Within DFT-HSE06, K3Nb(O2)4 (space group I-42m) is found to have a theoretical least direct gap of 4.77 eV and a theoretical band gap with spin-orbit coupling of 4.63 eV. Within DFT-HSE06, monoclinic lithium aluminum amide (LiAl(NH2)4) (space group P21/c) is found to have a theoretical least direct gap of 5.01 eV and a theoretical band gap with spin-orbit coupling of 5.01 eV. Within r²SCAN+U, MoO(PO4) (space group Fdd2) is found to have a theoretical least direct gap of 1.71 eV. Within DFT-HSE06, triclinic C15H14N2O2S (space group P-1) is found to have a theoretical least direct gap of 3.12 eV and a theoretical band gap with spin-orbit coupling of 3.10 eV.